Computed values

Compound & System & Functional & Remark & Result \\
\hline
Ni substituting for one Al atom at a depth of 4.7 Å in Al-terminated θ-CuAl$_2$(001) & - & BEEF-vdW on rescaled rev-vdW-DF2 geometries & the same calculation in rev-vdW-DF2 missed its lab check on pure metals & energy of substituting an atom from ferromagnetic solid nickel for aluminum, with the removed atom going to solid aluminum -0.10 eV \\
gaseous LaF3⁺ & doublet, cation of: lanthanum trifluoride & ωB97X-D3(BJ) & - & harmonic frequency ω_1 (of 6 modes, lowest first) 80 cm-1; harmonic frequency ω_2 (of 6 modes, lowest first) 101 cm-1; harmonic frequency ω_3 (of 6 modes, lowest first) 256 cm-1; harmonic frequency ω_4 (of 6 modes, lowest first) 361 cm-1; harmonic frequency ω_5 (of 6 modes, lowest first) 504 cm-1; harmonic frequency ω_6 (of 6 modes, lowest first) 613 cm-1 \\
clean Ru(0001) surface & O atom (bonded to N, and to Ru of the surface) of intact adsorbed N2O, coverage 0.99 per nm² & RPBE ΔSCF on r2SCAN+rVV10 geometries & not checked against measurements; at best metastable, as a reacted form is lower & O 1s core-electron binding energy shift (ΔCEBE) relative to O bound to N in an isolated N$_2$O molecule once the adsorbate-free substrate's work function is added -6.57 eV \\
low-density a-InGaZnO$_4$ (ρ = 5.24 g/cm³) & H atom (of a hydroxyl; nearest O at 0.996 and 1.60 Å; its O has In at 2.02 Å (which has 4 O), In at 2.12 Å (5 O)) at interstitial H (charge +1; as a hydroxyl; nearest metals Zn at 2.4 Å, In at 2.5 Å, In at 2.7 Å, In at 2.7 Å and Zn at 3.6 Å) & r²SCAN & such values missed their lab check, which had only other elements; a learned potential made the glass & C_Q(²H) 0.198 MHz; EFG asymmetry parameter η 0.10 \\
H$_2$Se adsorption complex on fully NH-terminated TiN(111), the NH sitting in the following N layer positions & coverage 1.08 per nm², intact & r2SCAN+rVV10 & an idealized termination & adsorbate net charge from Bader analysis -0.01 e; ΔWF on adsorption 0.39 eV \\
two-atom system of uncharged Li and Ca in free space & lowest electronic state found, head-on collision, by centre-of-mass energy & scalar-relativistic PBE0 & not checked against measurements & turning-point distance for a collision energy of 1000 eV 0.248 Å; turning-point distance for a collision energy of 3000 eV 0.1319 Å \\
the aqueous cleavage of the Si-Si bond of SiH2(OH)-Si(GeH3)3 (a cluster model of SiGe) by OH⁻ & 3 further explicit waters, etchant at 1 mol/L, associative path & PBE0-D3(BJ)/SMD//B3LYP-D4 & this method missed its lab check & activation free energy at 25 °C (largest rise from the reactants or any earlier minimum) 58.4 kJ mol⁻¹; log10 of the Eyring rate constant per bond (s⁻¹) at 25 °C and 1 M etchant 2.6 \\
the gas-phase ligand exchange InF3 + SiH2Cl2 → InClF2 + SiH2ClF & - & ωB97X-D3(BJ) & - & newly formed In–Cl bond distance in product 1 2.27 Å; Mayer bond order (MBO) of the newly formed In–Cl bond in the first product 1.09; Hirshfeld charge of In in the first product 0.87 e; newly formed Si–F bond distance in product 2 1.59 Å; Mayer bond index for the Si-F bond formed in the second product 1.11; Hirshfeld charge at the Si center of the second product 0.44 e \\
decomposition of surface-bound CH$_3$CH$_2$I to surface-bound CH$_2$CH$_2$I and hydrogen adatom on Cu(111) & - & harmonic transition-state theory on optB88-vdW//rev-vdW-DF2 & the same calculation in rev-vdW-DF2 missed its lab check on barriers; a reactant or product has no intact minimum & lg(k$_{fwd}$/s⁻¹) at 200 °C -5.1; lg(k$_{fwd}$/s⁻¹) at 300 °C -2.0; lg(k$_{fwd}$/s⁻¹) at 400 °C 0.1; reactive sticking coefficient at 300 °C (log10) -12.1 \\
H/Si(110) (1 H on each first-layer Si) & SiH3Cl adsorbed, 1.25 nm² cell & HSE06-D3(BJ)//r2SCAN+rVV10 & not checked against measurements & ΔE$_{ads}$ for the molecularly adsorbed state (negative = stable) -0.29 eV \\
gaseous Se(SH)2⁻ & doublet, anion of: bis(sulfanyl)selenium & ωB97X-D3(BJ) & - & Se(center)–S(ligand) distance 2.411 Å; bond angle ∠(S–Se–S) 145 ° \\
hydroxyl-covered monoclinic HfO$_2$($\bar{1}$11) with OH densities of 2.3 nm⁻² (terminal) and 2.3 nm⁻² (bridging) & Si atom (bonded to 3 C and Cl) of intact adsorbed SiMe3Cl, coverage 0.76 per nm² & r2SCAN+rVV10 & at best metastable, as a reacted form is lower & shortest Si–C bond length 1.85 Å; largest bond length d(Si–C) 1.86 Å; Si–Cl bond length 2.14 Å; vertical offset Δz from the highest non-H atom of the pre-adsorption surface 2.3 Å \\
water impurity in amorphous Ga$_2$O$_3$ (one extra H2O, in molecular form or as two OH groups) & at a site beside a void where it rests at charge 0 as two hydroxyls, with O bonded to Ga at 1.89 Å, Ga at 1.92 Å, and O bonded to Ga at 1.93 Å, Ga at 2.14 Å, Fermi level at the conduction band minimum, against water vapour & HSE & a learned potential made the glass; not checked against measurements, and a related check on crystals missed; without dispersion; one site in one model & formation energy at charge 0 -1.45 eV \\
gallium nitride (GaN) & phosphorus–vacancy complex (P$_{\mathrm{N}}$–V$_{\mathrm{N}}$), in the lowest form on its migration path & GGA-PBEsol & a rival form or path lies close; not checked against measurements & lowest principal value of the elastic dipole tensor for q = +1, E$_F$ = E$_{VBM}$ (positive = expansive) 11.6 eV; middle of the three eigenvalues of the elastic dipole P, charge state q = +1, Fermi level pinned at the VBM, P > 0 for expansion 15.5 eV; largest principal value of the elastic dipole tensor in charge state +1 with the Fermi level at the VBM (positive for lattice expansion) 17.0 eV \\
cubic boron nitride & carbon–hydrogen complex (C$_{\mathrm{B}}$–H$_{\mathrm{i}}$), charge +1, C3v symmetry, local vibrational mode: the only one, mainly a stretch of N-H & RPBE at r2SCAN's lattice & rough, as the stretch pulls hard on its neighbours & ω$_{harm}$ (96-site cell, 1 k-point) 2665 cm-1 \\
CH$_3$CH$_2$OH* → CH$_2$CH$_2$OH* + H* on Rh(111) already carrying 6.0 × 10¹⁴ Cl adatoms/cm² & 1.01 nm² cell & harmonic transition-state theory on rev-vdW-DF2 & this method missed its lab check on clean surfaces' barriers; any barrier to entering the layer is left out & decadic logarithm of the reactive sticking coefficient at 300 °C in the absence of blocking by the layer -4.5 \\